Computed values

[a collision-limit estimate on PBE0-D3(BJ) with Lindemann falloff] gas-phase reaction CHCF → CCF + H (remark: not checked against measurements): log₁₀ kub (s⁻¹), upper bound at T = 300 °C and p(N₂) = 100 Pa = -35.8
[transition-state theory on PBE0-D3(BJ) with Lindemann falloff] gas-phase reaction AlH2(EtCp) → AlH + EtCpH, EtCpH: 1-ethylcyclopentadiene (remark: the same calculation in ωB97M-V missed its lab check on main-group rates; the saddle lies below the separated products; a bond opens before this saddle, over an unknown barrier): log₁₀ kub (s⁻¹), upper bound at T = 300 °C and p(N₂) = 100 Pa = -5.0
[a collision-limit estimate on ωB97M(2)//PBE0-D3(BJ) with Lindemann falloff] the gas-phase reaction AlBr2Cl → AlBr2 + Cl (remark: not checked against measurements): log₁₀ kub (s⁻¹), upper bound at T = 300 °C and p(N₂) = 100 Pa = -29.1
[a collision-limit estimate on CCSD(T)//PBE0-D3(BJ) with Lindemann falloff] gas-phase reaction TiBr4 → TiBr3 + Br (remark: not checked against measurements): log₁₀ kub (s⁻¹), upper bound at T = 300 °C and p(N₂) = 100 Pa = -12.6
[a collision-limit estimate on PBE0-D3(BJ) with Lindemann falloff] gas-phase reaction CH2NCCH → CHCNCH + H (remark: not checked against measurements): log₁₀ kub (s⁻¹), upper bound at T = 300 °C and p(N₂) = 100 Pa = -19.8
[a collision-limit estimate on CCSD(T)//PBE0-D3(BJ) with Lindemann falloff] the gas-phase reaction IrF5 → IrF4 + F (remark: not checked against measurements): log₁₀ kub (s⁻¹), upper bound at T = 300 °C and p(N₂) = 100 Pa = -0.1
[transition-state theory on PBE0-D3(BJ) with Lindemann falloff] the gas-phase reaction Ni(acac)2 → Ni(acac)(CH3) + CH3C(O)CHCO, acac: acetylacetonate (remark: the same calculation in ωB97M-V missed its lab check on main-group rates; the saddle lies below the separated products; a ground state's spin is unsure; a bond opens before this saddle, over an unknown barrier; the products need a change of spin): log₁₀ kub (s⁻¹), upper bound at T = 300 °C and p(N₂) = 100 Pa = -5.3
[a collision-limit estimate on ωB97M(2)//PBE0-D3(BJ) with Lindemann falloff] the gas-phase reaction CH3CHCHC(CH3)O → CH3CHCHCO + CH3 (remark: not checked against measurements): log₁₀ kub (s⁻¹), upper bound at T = 300 °C and p(N₂) = 100 Pa = -13.6
[a collision-limit estimate on ωB97M(2)//PBE0-D3(BJ) with Lindemann falloff] gas-phase reaction Al(CH3CH(CH3)O)Cl2 → Al(CH3CHO)Cl2 + CH3 (remark: not checked against measurements): log₁₀ kub (s⁻¹), upper bound at T = 300 °C and p(N₂) = 100 Pa = -14.4
[a collision-limit estimate on ωB97M-V//PBE0-D3(BJ) with Lindemann falloff] gas-phase reaction HBr → Br + H (remark: not checked against measurements): log₁₀ kub (s⁻¹), upper bound at T = 300 °C and p(N₂) = 100 Pa = -25.1
[a collision-limit estimate on ωB97M-V//PBE0-D3(BJ) with Lindemann falloff] the gas-phase reaction cyclo[CH2CH2CH2CH2CH2CH2] → cyclo[CH2CH2CH2CH2CH2CH] + H (remark: not checked against measurements): log₁₀ kub (s⁻¹), upper bound at T = 300 °C and p(N₂) = 100 Pa = -19.5
[a collision-limit estimate on CCSD(T)//PBE0-D3(BJ) with Lindemann falloff] gas-phase reaction TiF3 → TiF2 + F (remark: not checked against measurements): log₁₀ kub (s⁻¹), upper bound at T = 300 °C and p(N₂) = 100 Pa = -42.4
[a collision-limit estimate on ωB97M(2)//PBE0-D3(BJ) with Lindemann falloff] gas-phase reaction SiI3OC(CH3)(CHC(CH3)(O)) → SiI2OC(CH3)(CHC(CH3)(O)) + I (remark: not checked against measurements): log₁₀ kub (s⁻¹), upper bound at T = 300 °C and p(N₂) = 100 Pa = 3.6
[a collision-limit estimate on ωB97M(2)//PBE0-D3(BJ) with Lindemann falloff] the gas-phase reaction Al(CH3)2Br → Al(CH3)Br + CH3 (remark: not checked against measurements): log₁₀ kub (s⁻¹), upper bound at T = 300 °C and p(N₂) = 100 Pa = -13.9
[a collision-limit estimate on r2SCAN-D4//PBE0-D3(BJ) with Lindemann falloff] gas-phase reaction Al(CH3CH2CH2CH2)(CH3)2 → Al(CH3)2 + CH3CH2CH2CH2 (remark: not checked against measurements): log₁₀ kub (s⁻¹), upper bound at T = 300 °C and p(N₂) = 100 Pa = -7.4
[a collision-limit estimate on ωB97M(2)//PBE0-D3(BJ) with Lindemann falloff] gas-phase reaction Co(acac)2 → Co(CH3C(O)CHCO)(acac) + CH3, acac: acetylacetonate (remark: not checked against measurements; a ground state's spin is unsure): log₁₀ kub (s⁻¹), upper bound at T = 300 °C and p(N₂) = 100 Pa = -12.2
[a collision-limit estimate on PBE0-D3(BJ) with Lindemann falloff] gas-phase reaction BH2OCH(CH2N(CH3)2)(CH3) → BH2OCH(CH2NCH3)(CH3) + CH3 (remark: not checked against measurements): log₁₀ kub (s⁻¹), upper bound at T = 300 °C and p(N₂) = 100 Pa = -5.1
[a collision-limit estimate on ωB97M(2)//PBE0-D3(BJ) with Lindemann falloff] gas-phase reaction AlHF2 → AlHF + F (remark: not checked against measurements): log₁₀ kub (s⁻¹), upper bound at T = 300 °C and p(N₂) = 100 Pa = -45.7
[a collision-limit estimate on r2SCAN-D4//PBE0-D3(BJ) with Lindemann falloff] gas-phase reaction Ru(CH2CHCHCH2)(CO)3 → Ru(CO)3 + CH2CHCHCH2 (remark: not checked against measurements): log₁₀ kub (s⁻¹), upper bound at T = 300 °C and p(N₂) = 100 Pa = -4.1
[a collision-limit estimate on r2SCAN-D4//PBE0-D3(BJ) with Lindemann falloff] gas-phase reaction O2 → 2 O (remark: not checked against measurements): log₁₀ kub (s⁻¹), upper bound at T = 300 °C and p(N₂) = 100 Pa = -41.3
[a collision-limit estimate on CCSD(T)//PBE0-D3(BJ) with Lindemann falloff] the gas-phase reaction Mo(C6H6)2 → Mo(C6H6) + C6H6 (remark: not checked against measurements): log₁₀ kub (s⁻¹), upper bound at T = 300 °C and p(N₂) = 100 Pa = -14.3
[a collision-limit estimate on ωB97M(2)//PBE0-D3(BJ) with Lindemann falloff] the gas-phase reaction CH2CHCHCCCH2 → CH2CCHCCCH2 + H (remark: not checked against measurements): log₁₀ kub (s⁻¹), upper bound at T = 300 °C and p(N₂) = 100 Pa = -17.3
[a collision-limit estimate on PBE0-D3(BJ) with Lindemann falloff] gas-phase reaction CH3CCC(CH3)O → CH3CCCO + CH3 (remark: not checked against measurements): log₁₀ kub (s⁻¹), upper bound at T = 300 °C and p(N₂) = 100 Pa = -12.0
[a collision-limit estimate on ωB97M-V//PBE0-D3(BJ) with Lindemann falloff] gas-phase reaction TaI5 → TaI4 + I (remark: not checked against measurements; unsure, as CCSD(T) disagrees): log₁₀ kub (s⁻¹), upper bound at T = 300 °C and p(N₂) = 100 Pa = 1.7
[a collision-limit estimate on ωB97M-V//PBE0-D3(BJ) with Lindemann falloff] gas-phase reaction CoF2 → CoF + F (remark: not checked against measurements; spin-contaminated): log₁₀ kub (s⁻¹), upper bound at T = 300 °C and p(N₂) = 100 Pa = -35.7
[a collision-limit estimate on ωB97M(2)//PBE0-D3(BJ) with Lindemann falloff] gas-phase reaction IrCl(CO)3 → Ir(CO)3 + Cl (remark: not checked against measurements): log₁₀ kub (s⁻¹), upper bound at T = 300 °C and p(N₂) = 100 Pa = -18.9
[a collision-limit estimate on PBE0-D3(BJ) with Lindemann falloff] gas-phase reaction Al(N(CH3)2)2(CH3O) → Al(N(CH3)2)2 + CH3O (remark: not checked against measurements): log₁₀ kub (s⁻¹), upper bound at T = 300 °C and p(N₂) = 100 Pa = -22.2
[a collision-limit estimate on r2SCAN-D4//PBE0-D3(BJ) with Lindemann falloff] gas-phase reaction CH3CH(CH3)NCCH2 → CH3CHCH3 + CH2CN (remark: not checked against measurements): log₁₀ kub (s⁻¹), upper bound at T = 300 °C and p(N₂) = 100 Pa = 0.7
[a collision-limit estimate on PBE0-D3(BJ) with Lindemann falloff] gas-phase reaction SiH2Cl2 → SiHCl2 + H (remark: not checked against measurements): log₁₀ kub (s⁻¹), upper bound at T = 300 °C and p(N₂) = 100 Pa = -18.3
[a collision-limit estimate on ωB97M-V//PBE0-D3(BJ) with Lindemann falloff] the gas-phase reaction CH2CHC(O)CHCHCCH → CHCCHCHCO + CH2CH (remark: not checked against measurements): log₁₀ kub (s⁻¹), upper bound at T = 300 °C and p(N₂) = 100 Pa = -12.7
[a collision-limit estimate on CCSD(T)//PBE0-D3(BJ) with Lindemann falloff] the gas-phase reaction Si3H8 → SiH3SiHSiH3 + H (remark: not checked against measurements): log₁₀ kub (s⁻¹), upper bound at T = 300 °C and p(N₂) = 100 Pa = -15.8
[a collision-limit estimate on CCSD(T)//PBE0-D3(BJ) with Lindemann falloff] gas-phase reaction RuO2 → RuO + O (remark: not checked against measurements; a large T1 diagnostic; spin-orbit coupling is treated only roughly; the products need a change of spin): log₁₀ kub (s⁻¹), upper bound at T = 300 °C and p(N₂) = 100 Pa = -38.4